formula	symmetry	functional	heat of formation [eV per atom]
Li2TlMnBr6	P-1	PBEsol	-1.2